Computed values

GGA-PBE predicts that a sheet of WTe2 (two layers, turned 180°, Te over a hollow) has a calculated lowest direct bandgap of 1.099 eV.

HSE06@PBE gives BaSrHfZrO6 (P4/mmm) (2 + 2 superlattice) a calculated E_gap of 5.2 eV.